| Crystal | Symmetry | System | Method | Remark | Result | measured |
|---|---|---|---|---|---|---|
| Y2Sc3N5(0 1 0) surface | Immm | 9.3 Å slab | PBEsol | - | γ_surf 1.15 J m⁻² | - |
| Hf2SSeTe2 | Cm | neutral V_S defect (site 1 of 2), 24-atom host supercell | PBE | - | density of states N(E) averaged over approximately E_F ± 0.4 eV 0.384 states/eV per atom | - |
| TaMoCo6 | P4/mmm | Re substituting for Mo, 1 in 4 | PBE | - | a-axis length 3.610 Å; unit cell dimension c 7.215 Å; mean distance between the dopant and its 12 nearest neighbours 2.513 Å; ΔV_atom/V_atom -0.095 % | - |
| YAl7N8 | Cmmm | C_N defect (site 2 of 3), with 12.5% carbon | HSE06 | - | computed widest DOS gap near the Fermi level E_F 3.152 eV; computed energy of the lowest unoccupied state relative to the highest occupied state 0.000 eV; maximum local spin moment 0.286 μB | - |
| wurtzite AlAs | P63mc | (10-10) surface, 13.8 Å film | LAK | - | ionization potential (IP) 5.64 eV | AlAs (F-43m): ionisation energy = 6 eV |
| TiNbSi2(1 0 0) surface | Immm | 7.2 Å slab | PBEsol | - | computed E_g 0.00 eV | - |
| In4AlP3Sb2(0 1 0) surface | Cm | 6.4 Å slab | revPBE+D3(BJ) | - | CBM depth below vacuum 4.43 eV | - |
| Ga3P2As | Cm | neutral Ga-on-As antisite (site 2 of 2), 36-atom cell, from the pure elements | LDA | doubtful: it includes the strain energy of another functional's geometry | defect formation enthalpy ΔH_f 1.96 eV | - |
| SiGe(0 1 0) surface | Amm2 | 5.9-Å-thick slab passivated with hydrogen | LDA | - | ionization potential (IP) 4.80 eV | - |
| Zr2OsCu(1 1 0) surface | P4/mmm | 9.2 Å slab | PBE | - | average nearest-neighbor distance 2.740 Å; extent of the slab's atomic coordinates along the surface normal 7.103 Å; smallest interatomic separation 2.683 Å | - |
| Mg3Zn2CdO6(10-10) surface | P31m | 14.9 Å slab | SevenNet-0 (machine-learned potential) | - | γ_surf 1.07 J m⁻² | - |
| Ge3Si3N8 | Imm2 | - | PBE | - | a-axis length 5.679 Å; cell length b 5.703 Å; unit cell dimension c 8.052 Å | - |